hydroxylated bixbyite In₂O₃(111) surface with a bridging OH density of 3.4 nm⁻², reaction OH* + aniline → NHPh* + H2O (surface group's replacement), 1.78 nm² surface cell / r2SCAN+rVV10 / ΔZPE‡ (transition state minus adsorbed state): -0.12 eV / zero-point correction to ETS, with the separated reactants as the zero of energy: -0.08 eV / ZPE(adsorbed state before reaction) − ZPE(separated reactants): 0.04 eV
Si(001)-(2×1):H, reaction H* + H* → H2(g) (recombinative desorption) with one atom from each of two neighbouring top atoms that aren't dimerised (GeH-H and GeH-H), 2.36 nm² surface cell / r2SCAN+rVV10 / ZPE correction to Ea: -0.15 eV / zero-point vibrational contribution to the energy of reaction to the separated products: -0.13 eV